rhombohedral InGaSe$_{2}$ (space group R3m); r²SCAN+rVV10; mean atomic volume: 27 A^3/atom
K3Nb2O6 (space group I4/mmm); r²SCAN; mean atomic volume: 16 A^3/atom